rutile TiO2 with 2 Ga for Ti and 1 Mo for Ti in 16 formula units, lowest arrangement found, stress-free, space group Cm, the ideal rutile cell's axes a ≤ b, single domain at 0 K and fixed strain by r2SCAN+rVV10 with PBEsol's Born charges and ε∞ (remark: this method missed its lab check; functionals disagree on whether it's polar; the cell is polar, so this may be a frozen ferroelectric's response; undoped rutile TiO2 comes out much too soft) → avg. static dielectric constant κ 209, static dielectric constant along a 188, static dielectric tensor component εbb 188, static permittivity parallel to the c axis 252
layered hexagonal Al0.75Sc0.25N, held flat, with Si substituted on 6.25% of cation sites and 2.08% of cation sites left vacant for charge compensation, clamped to the wurtzite phase's (0001) plane at -1% biaxial strain, one quasi-random Al32Sc12Si3N48 cell by r2SCAN+rVV10 → ECN of N 3.2, average first-shell bond length of N 1.845 Å
InP(110)-supported Bi_2 cluster (bare support), unreacted with the surface by r2SCAN+rVV10 (remark: this method missed its lab check) → heaped or upright minus flat-lying energy difference 0.89 eV
O_i defect in amorphous In-Zn oxide, cation ratio In:Zn = 5:1, at a site where it rests at charge 0 as a peroxide ion, with O bonded to In at 2.26 Å, In at 2.33 Å, and O bonded to Zn at 2.06 Å, In at 2.29 Å, In at 2.36 Å, Fermi level at the conduction band minimum, against ½O2 by HISS (remark: a learned potential made the glass; not checked against measurements, and a related check on crystals missed; one site in one model; includes a lasting rearrangement of the glass) → E^f (q = -2) -1.56 eV
single Sb atom adsorbed on Re(0001) by RPBE (remark: not checked against measurements) → adsorption energy relative to the free atom (negative = bound) -3.528 eV
amorphous In-Ga-Zn-O (In:Ga:Zn = 1:2:1), O atom (bonded to 1 In, 2 Ga and 1 Zn; to 1 In and 2 Ga without the defect; 1.97 Å from the defect) at an O vacancy with one H 3.9 Å away (charge -1; as H on metal; the missing O was bonded to 1 In and 2 Ga; the metals nearest to the vacant site are In at 1.4 Å, Ga at 1.7 Å, Zn at 2.2 Å, Ga at 2.8 Å and Zn at 3.6 Å) by LAK on r2SCAN geometries (remark: such values missed their lab check; a learned potential made the glass; metals trap two of the electrons, and in HSE06 such forms are almost never as stable as charge +1) → ¹⁷O quadrupolar coupling constant C_Q 3.42 MHz
o-phase Hf0.5Zr0.5O2(100) on an amorphous SiO2 layer, Si atom (bonded to 3 O at 1.61 to 1.62 Å and 1 Si at 2.33 Å; 1.2 Å from the defect's centre; 5.7 Å into the amorphous SiO2 from the interface) at an O vacancy (charge 0; 5.8 Å into the amorphous SiO2 from the interface) in a stack by r2SCAN ΔSCF on HSE06 geometries (remark: atoms' shifts narrowly missed their lab check; one small model of the interface; the alloy is an ordered stand-in; the frozen core made Si's shifts 12% too large in test molecules) → Si 2p CLS vs. the same atom with the defect absent -0.72 eV
Hf (space group P6_3/mmc, No. 194), Li solute by optB86b-vdW on r2SCAN geometries (remark: the same calculation in r2SCAN missed its lab check) → equilibrium activation energy for diffusion by the interstitial mechanism, relative to its most stable site 2.29 eV